{"compound": "Si(111), with one Cl on each top Si atom, after adsorbing 1.7 Cl per nm²", "system": "1.15 nm² cell", "method": "HSE06//r2SCAN+rVV10", "remark": "a rebuilt layer, which a real surface needn't reach; r2SCAN+rVV10 missed its lab check on level shifts", "HOMO level of the slab's upper half relative to vacuum [eV]": -6.39, "LUMO level of the upper half of the slab relative to vacuum [eV]": -4.59}
{"compound": "wurtzite AlN", "space_group": "P63mc", "system": "Ga on Al's site, neutral, 1e20 defects/cm³, averaged over directions", "method": "HSE06 (partly with r2SCAN force constants) + T-matrix and Boltzmann transport", "remark": "the same calculation in r2SCAN missed its lab check", "lattice thermal conductivity reduction at room temperature [%]": 46, "Δ(1/κ) at room temperature [m K/kW]": 2.5}
{"compound": "amorphous InGaZnO4 of low density (4.75 g/cm³)", "system": "Zn atom (with a share of the trapped electrons; neighbours O at 1.87 and 1.95 Å; nearest metal Ga at 2.51 Å; 1.34 Å from the defect) at an O vacancy (charge 0; the missing O was bonded to 2 Ga and 1 Zn; nearest metals Zn at 1.3 Å, Ga at 1.6 Å, Ga at 1.7 Å, Ga at 3.5 Å and In at 3.8 Å)", "method": "LAK on r2SCAN geometries", "remark": "such values missed their lab check; a learned potential made the glass", "zinc-67 quadrupolar coupling C_Q [MHz]": 43.8, "quadrupolar asymmetry parameter ηQ": 0.32}
{"compound": "reaction Ti(N(CH3)2)2* → Ti(N(CH3)2)* + N(CH3)2* on Si-terminated C49-TiSi2(021) (axes a < c < b)", "method": "harmonic transition-state theory on optB88-vdW//rev-vdW-DF2", "remark": "the same calculation in rev-vdW-DF2 missed its lab check on barriers", "lg(k_fwd/s⁻¹) at 200 °C": 9.7, "lg(k_fwd/s⁻¹) at 300 °C": 10.3, "lg(k_fwd/s⁻¹) at 400 °C": 10.7, "log10 of the reverse rate constant in s⁻¹ at 300 °C, per site at unit coverages": 7.8}
{"compound": "a-HfO2 (initially 6.7 OH/nm²) with 1.7 OH/nm² replaced by Cl", "system": "periodic surface cell, 1.20 nm² in area", "method": "rev-vdW-DF2//r2SCAN+rVV10", "remark": "a rebuilt layer, which a real surface needn't reach; one patch of a glass that a learned potential made", "vacuum level offset between the modified and unmodified surfaces (modified minus unmodified), referenced to the bulk-like region of the slab [eV]": 0.56}
{"compound": "TiN(001)/m-HfO2(010)/TiN(001) stack", "system": "Ti atom (bonded to 5 N at 2.05 to 2.13 Å and 1 O at 2.12 Å; bonded to the added O; 2.2 Å into the electrode from the electrode's outer plane) at O on N's site (in the electrode's outer plane) in a stack", "method": "r2SCAN ΔSCF", "remark": "atoms' shifts narrowly missed their lab check; one small model of the interface; the stack has a lower, rebuilt form", "defect-induced shift in the Ti 2p binding energy of the same atom [eV]": 0.09}
{"compound": "Al7BN8", "space_group": "Cm", "system": "Ru on B's site, an ordered alloy", "method": "HSE06 hybrid DFT", "remark": "less sure for a partly filled d or f shell; the host's gap may be too narrow", "charge-state transition level (-1/-2) referenced to the VBM [eV]": 3.94, "charge-state transition level (-1/-2) under the CBM [eV]": 1.11}
{"compound": "amorphous Al2O3 surface with an OH density of 7.2 nm⁻²", "system": "reaction [C6H6N]* + Mo(CO)6 → [C6H6N]Mo(CO)5* + CO at a full inhibitor layer of aniline (bound by aniline + OH* → C6H6N* + H2O; 4.5 per nm²), less one molecule per cell,, 1.11 nm² slab cell, gas phase at 10 Pa", "method": "transition-state theory on HSE06-D3(BJ)//r2SCAN+rVV10", "remark": "not checked against measurements; one patch of a glass that a learned potential made; the slab has a lower form; with estimated vibrations", "Arrhenius activation energy Ea with the adsorbed state as initial state, T = 250 °C [eV]": 1.84, "log10 of the rate constant from the adsorbed state in s⁻¹ at 250 °C": -5.5, "log10(k_−1/s⁻¹) for the reverse step at 250 °C": 5.5, "log10 of the probability of reaction per gas-surface collision at 250 °C": -17.5}
{"compound": "Al,Ce-codoped m-Hf0.5Zr0.5O2 (P21/c), 12.5% Al and 6.25% Ce per cation site, compensating V_O on 3.12% of O sites", "system": "zero external stress, random alloy modelled by one Hf13Zr13Al4Ce2O62 SQS", "method": "r2SCAN+rVV10", "average effective coordination number of Al": 5.1, "mean bond distance of Al to its bonded neighbours [Å]": 1.893, "average effective coordination number of Hf": 6.4, "mean bond distance of Hf to its bonded neighbours [Å]": 2.113, "average effective coordination number of Zr": 6.5, "mean bond distance of Zr to its bonded neighbours [Å]": 2.128}
{"compound": "attack of HF2⁻ on Si(OH)3-CH2SiH3 (a cluster representing SiC or SiCO) with Si–C cleavage in water", "system": "microsolvated by 2 extra waters, 1 mol/L etchant, associative route", "method": "ωB97M-V/C-PCM//B3LYP-D4", "remark": "this method missed its lab check; the change with temperature is unreliable", "decadic logarithm of the Eyring–Polanyi rate per bond in s⁻¹ at 80 °C with etchant at 1 mol dm⁻³": -9.5}
{"compound": "amorphous Ga-Zn oxide (Ga:Zn = 5:1)", "system": "O atom (neighbours Ga at 1.80 Å (which has 3 O), Ga at 1.85 Å (5 O), Zn at 2.07 Å (5 O); 3.24 Å from the defect) at an O vacancy holding one H (charge 0; as H on metal; the missing O was bonded to 3 Ga; nearest metals Ga at 1.5 Å, Ga at 1.8 Å, Ga at 2.1 Å, Ga at 3.2 Å and Ga at 3.7 Å)", "method": "r2SCAN meta-GGA", "remark": "not checked against measurements; a learned potential made the glass; this form is never the stable one in HSE06", "¹⁷O Fermi contact term [MHz]": -28.5, "smallest-magnitude principal value of the ¹⁷O hyperfine tensor [MHz]": -16.9, "¹⁷O hyperfine tensor eigenvalue of second-largest magnitude [MHz]": -17.5, "oxygen-17 principal hyperfine parameter A of largest magnitude [MHz]": -51.1}
{"compound": "gaseous Si(O)Me⁺", "system": "cation of: methyloxosilicon", "method": "ωB97M-V//ωB97X-D3(BJ)", "lowest-energy spin multiplicity": 1}
{"compound": "gaseous NbFCl⁺", "system": "triplet, cation of: chlorofluoroniobium", "method": "ωB97X-D3(BJ)", "Hirshfeld charge q(Nb) [e]": 1.20, "Hirshfeld charge q(F) [e]": -0.16, "Hirshfeld charge q(Cl) [e]": -0.04, "Hirshfeld spin density on Nb": 1.97, "Hirshfeld spin density on F": 0.01, "Hirshfeld spin density on Cl": 0.03}
{"compound": "zinc blende AlN with Mg on 25% of the cation sites and Ti on 25% of the cation sites", "system": "stress-free, one quasi-random Al24Mg12Ti12N48 cell", "method": "r2SCAN+rVV10", "mean Bader charge on Al atoms [e]": 2.48, "mean Bader charge on Ti atoms [e]": 2.02, "mean Bader charge on Mg atoms [e]": 1.69, "mean Bader charge on N atoms [e]": -2.17}
{"compound": "Co(0001) with 7.1 Cl per nm² on its terrace", "system": "etch step *CoCl + *Cl → CoCl2(g) (the Co is an adatom, and takes Cl from the terrace), 0.84 nm² cell", "method": "r2SCAN+rVV10", "remark": "not checked against measurements; the open-shell product is less sure; the product is barely a minimum", "product desorption energy [eV]": 2.31}
{"compound": "the reaction CH2C(O)CHC(CH)O* → CH2C(O)CHC(C)O* + H* on Mo(111)", "method": "optB88-vdW//rev-vdW-DF2", "remark": "the same calculation in rev-vdW-DF2 missed its lab check", "barrier height from the adsorbed reactant to the transition state [eV]": 0.46}
{"compound": "W(110) (bare) against a-Si3N4 terminated by NH2 at 4.3 per nm² and NH at 4.3 per nm²", "system": "initial uptake of tetrakis(dimethylamido)molybdenum after the inhibitor acetic acid (100 Pa; a full layer wherever it stays), partial pressure of the precursor: 10 Pa", "method": "transition-state theory on optB88-vdW//r2SCAN+rVV10 (no better than guessing on published processes)", "remark": "r2SCAN+rVV10 missed its lab check on sticking probabilities; first steps on ideal surfaces, not a film's selectivity; one patch of a glass that a learned potential made; the reference surface relaxed to a lower form; the slab has a lower form; this approach missed its lab check on selectivity; uptake on Si3N4 may be too low; uptake on W(110) is rough", "log10 uptake rate on W(110) minus log10 uptake rate on Si3N4 at 150 °C": -41.6, "log10 uptake rate on W(110) minus log10 uptake rate on Si3N4 at 250 °C": -34.3, "log10 uptake rate on W(110) minus log10 uptake rate on Si3N4 at 350 °C": -29.3}
{"compound": "amorphous Si3N4 with 4.3 NH2 and 4.3 NH per nm²", "system": "reaction C2H2N3* + H* → triazole at a full inhibitor layer of 1,2,4-triazole (bound by triazole + NH2* → C2H2N3* + NH3; 3.4 per nm²), 1.16 nm² cell", "method": "HSE06-D3(BJ)//r2SCAN+rVV10", "remark": "r2SCAN+rVV10 missed its lab check on layers' densities and losses; a higher saddle may lie on the way; its edge-sharing tetrahedra may be unusually reactive; one patch of a glass that a learned potential made; the slab has a lower form", "energy barrier [eV]": 1.77}
{"compound": "4-atom Ag cluster on bare Ta-terminated θ-TaN(0001)", "system": "most stable configuration found, no reaction with the surface", "method": "r2SCAN+rVV10", "remark": "this method missed its lab check; the program warned about an electronic state; the slab's magnetism may be an artefact", "average adatom–adatom binding energy per atom of the cluster, isolated-adatom reference (positive = attractive) [eV]": 0.03, "energy required to detach a single atom from the cluster onto the bare surface as an isolated adatom [eV]": 0.10, "energy per atom relative to the bulk metal [eV]": -0.34, "cluster binding energy per atom with respect to atoms in vacuum (> 0 if bound) [eV]": 3.51, "energy to split into supported clusters of 2 and 2 atoms [eV]": 0.17}
{"compound": "amorphous InGaZnO_x (In/Ga/Zn molar ratio 5/1/6)", "system": "O atom (neighbours Zn at 1.91 Å (which has 4 O), In at 2.15 Å (5 O), In at 2.35 Å (6 O), In at 2.43 Å (6 O); 2.79 Å from the defect) at an O vacancy (charge +2; the missing O was bonded to 2 In and 2 Zn; nearest metals Zn at 1.9 Å, In at 2.2 Å, In at 2.3 Å, Zn at 2.6 Å and Ga at 3.2 Å)", "method": "r2SCAN with a full core hole", "remark": "such values missed their lab check; a learned potential made the glass", "chemical shift of the O K absorption edge onset vs. the same atom with the defect absent [eV]": -0.45, "centre-of-gravity shift of the O K-edge absorption spectrum with respect to the same atom in the defect-free cell [eV]": -0.11}
{"compound": "gas-phase reaction Ni(dmap)2 + H2O → Ni(OH)(dmap) + Hdmap", "system": "dmap: 1-dimethylamino-2-propoxo", "method": "CCSD(T)//PBE0-D3(BJ)", "remark": "not checked against measurements; a ground state's spin is unsure", "enthalpy of reaction at 298 K [kJ mol⁻¹]": 125.6}
{"compound": "fragmentation of gaseous MoCl2(NH2) into MoCl2 and NH2⁻ upon electron capture", "method": "CCSD(T)//ωB97X-D3(BJ)", "remark": "not checked against measurements", "thermochemical threshold at 0 K [eV]": 2.97}
{"compound": "an O vacancy with added H near the interface of amorphous HfO2 on amorphous In2O3", "system": "0.6 Å into the amorphous In2O3 from interface 1", "method": "r2SCAN meta-GGA", "remark": "one site in one model; one charge is only metastable; the glass itself may hold the carrier; the passivant doesn't stay bonded at the defect; includes a wider rearrangement of the stack; the same calculation in HSE06 missed its lab check", "trap energy ET − EV for the +3/+2 transition, with respect to the a-In2O3 valence band [eV]": 1.60, "trap energy ET − EV for the +3/+1 transition, with respect to the a-In2O3 valence band [eV]": 1.22}
{"compound": "reaction Si3H8* + Br* → SiH3SiH2SiH2* + HBr* on Si-terminated ZrSi2(021) (axes c < a < b)", "method": "harmonic transition-state theory on optB88-vdW//rev-vdW-DF2", "remark": "the same calculation in rev-vdW-DF2 missed its lab check on barriers; a pose with a barely broken bond is lower", "log10 of the site-normalized forward rate constant in s⁻¹ at unit coverages, 200 °C": -5.6, "log10 of the site-normalized forward rate constant in s⁻¹ at unit coverages, 300 °C": -2.3, "log10 of the site-normalized forward rate constant in s⁻¹ at unit coverages, 400 °C": -0.1}